Simulation summary

We ran r²SCAN on LaAgAuAl2 (space group I-4m2) and found that its bulk elastic modulus is 90 GPa.

We ran r²SCAN on IrLaSi3 (space group No. 107) and found that its bulk elastic modulus is 130 GPa.

We ran r2SCAN+rVV10 on C10H10N4 (space group P-1) and found that its bulk elastic modulus is 14 GPa.

When Hf2MoAl (space group P4/mmm) is calculated with r²SCAN, the bulk elastic modulus is 136 GPa.

We ran r²SCAN on CaCu4Al2 (space group I4/mmm) and found that its bulk elastic modulus is 102 GPa.

We ran r²SCAN on Sm4Ge3S12 (space group R3c) and found that its bulk elastic modulus is 57 GPa.

We ran r²SCAN on In3O3N (space group No. 166) and found that its bulk elastic modulus is 161 GPa.

When Al3Au4Sc (space group No. 166) is calculated with r²SCAN, the bulk elastic modulus is 118 GPa.